Calculated properties

Compound  Symmetry  System  Method  Remark  Result
CHCHC(O)CCHC/Mo(110)  -  -  rev-vdW-DF2  -  adsorbate net charge from Bader charge analysis -2.94 e; ΔΦ (after minus before adsorption) at one adsorbate per 1.12 nm² -0.27 eV; ω_max of the adsorbate (harmonic) 2970 cm^-1
AlMe2Cl adsorbed on GaN(10-10), with one NH2 on each top Ga and one H on each top N  -  adsorbed as the whole molecule, 1.01 per square nanometre  RPBE-D3//r²SCAN+rVV10  not checked against measurements; counts from the monomer, though the vapour can be largely dimers  binding energy to the surface (negative if bound) -1.80 eV
reactant complex of the gas-phase reaction CH3CH2OH + Si(OH)3(Si(OH)3) → SiH(OH)3 + Si(OH)3(OCH2CH3)  -  singlet; second reactant: a molecular model of an oxygen vacancy, which is an Si-Si bond; surface modeled: silica  ωB97X-D3(BJ)  -  entropy with respect to the infinitely separated reactants (298 K, 1 bar) -169.1 J/(mol K); net Hirshfeld charge on the first reactant moiety 0.05 e
reaction Ru(dmbd)(CO)3* → Ru(dmbd)(CO)2* + CO* on Al-terminated RuAl(100)  -  dmbd: 2,3-dimethylbutadiene  harmonic transition-state theory on RPBE//rev-vdW-DF2  -  base-10 logarithm of the per-site reverse rate constant in s⁻¹ at 300 °C and unit coverages -6.6; log10 of the reaction probability per incident gas molecule at 300 °C -16.7
one Pd atom on a substrate-free 1T-ZrS₂ single layer with an isolated S vacancy in the upper atomic plane of S  -  -  RPBE on r²SCAN+rVV10 geometries  not checked against measurements  out-of-plane diffusion barrier across the sheet from the top side, from the landing site 1.96 eV; ΔE‡ for upward passage through the sheet, relative to the landing site on the lower face 1.52 eV
dimer-reconstructed Si(100)-(2×1) surface with each dimer atom capped by one Br  -  etch step (*Si)2(*SiBr)SiBr + Br2(g) → (*Si)2SiBr2 + *SiBr2 (Br2 breaking the Si-Si dimer bond), simulation cell with a 1.18 nm² cross-section parallel to the surface  RPBE//r²SCAN+rVV10  not checked against measurements; a ligand bridges two atoms, which the equation doesn't show  reaction energy from the separated reactants to the product 1.81 eV
amorphous phase of In-Ga-Zn-O with 5:1:3 cation stoichiometry  -  Zn atom (bonded to 5 O; to 4 O without the defect; 1.55 Å from the defect) at an O vacancy holding one H (charge +1; as H on metal; the missing O was bonded to 3 In and 1 Zn; nearest metals Zn at 1.6 Å, In at 2.1 Å, In at 2.6 Å, Zn at 3.0 Å and In at 3.0 Å)  LAK on r²SCAN geometries  such values missed their lab check; a learned potential made the glass; the sign means little, as η is near 1  C_Q (e²qQ/h) of ⁶⁷Zn -7.0 MHz
W(110) (clean surface)  -  C atom (bonded to 3 H and C) of intact adsorbed EtSH, adsorbed at a surface density of 0.88 × 10¹⁴ per cm²  r²SCAN ΔSCF on r²SCAN+rVV10 geometries  not checked against measurements; at best metastable, as a reacted form is lower  initial-state part of the C 1s shift (relative to C bonded to 3 H and C in gaseous EtSH, after adding the adsorbate-free surface's work function) 1.25 eV
alpha-Al₂O₃  -  C-F pair (C_Al–F_O), charge +2, C1 symmetry, local vibrational mode: the highest of 3  r²SCAN  -  fraction of the mode's kinetic energy localized on the defect's C atom 0.75; fraction of the mode's kinetic energy on one O atom 1.29 Å from the defect C atom 0.13; fraction of the mode's kinetic energy on one O atom 1.30 Å from the defect C atom 0.07; polar angle θ of the displacement relative to c (defect C) 89 °
gas-phase dissociation SnF4(PMe3) → SnF4 + PMe3  -  -  PBE0-D3(BJ)//ωB97X-D3(BJ)  not checked against measurements  0 K bond dissociation energy 1.50 eV
Ir(111), with a quarter layer of O in fcc hollows (2×2)  -  Co atom (in C6H5CoO; bonded to 6 C, and to 2 Ir of the surface) of reacted CoCp(CO)2 (split into C6H5CoO (on Ir) and CO (on Ir)), coverage 0.98 per nm²  PBEsol ΔSCF on r²SCAN+rVV10 geometries  its lab check passed, but had no case like this; its calibration, in a metal, may not carry over; other products may be lower; less sure for a transition metal in a compound  EB(Co 2p3/2) (EF = 0, calibrated to one experimental line) 778.88 eV
Se-site Sb in free-standing 2H-WSe₂ single layer  -  -  r²SCAN+rVV10 + spin-orbit coupling  such values missed their lab check  (0/-) charge transition level above the VBM 0.41 eV; (0/-) charge transition level below the CBM 1.00 eV; (0/-1) transition level referenced to vacuum -4.68 eV
second transition state in the aqueous cleavage of the Si-O bond of Si(OH)2F-OSi(OH)3 (a cluster model of SiO2) by HF with acetic acid  -  3 further explicit waters, etchant at 1 mol/L, its parts already together, associative path; at this point: 2 H transfers  B3LYP-D4/C-PCM  -  Si–O distance to the leaving group 1.815 angstrom; imaginary frequency magnitude 740 cm^-1
gaseous WCl5(C2H4)  -  name: pentachloro(ethylene)tungsten  ωB97X-D3(BJ)  -  shortest W–Cl bond length (central atom to ligand) 2.239 angstrom; max. central atom-ligand distance d(W-Cl) 2.317 angstrom; central atom–ligand distance d(W–C) 2.705 angstrom; smallest C2H4-W-Cl angle 79 degrees; largest C2H4-W-Cl angle 180 degrees; smallest Cl–W–Cl bond angle 90 °
m-HfO₂  -  Si at the Hf position, charge -1, spin 1/2, about C1 symmetry, nucleus: O with 1 Si at 1.67 Å and 2 Hf at 2.11 to 2.19 Å, 1.67 Å from the atom with the most spin  HSE06  -  isotropic part of the ¹⁷O hyperfine tensor -63.6 MHz; ¹⁷O anisotropic hfi parameter (A∥ − a)/2 -8.64 MHz; ¹⁷O quadrupolar coupling constant CQ -3.36 MHz; quadrupolar asymmetry parameter ηQ 0.57; net spin within the atom's Voronoi cell 0.053 electrons; Ns↑ − Ns↓ in the atom's PAW sphere 0.007 electrons
cubic Al  #225  unsupported (100) film with a thickness of 1.79 nm, made, 9-layer slab  RPBE on rescaled r²SCAN geometries  -  g(EF), electronic density of states per atom at the Fermi level 0.429 states/(eV atom)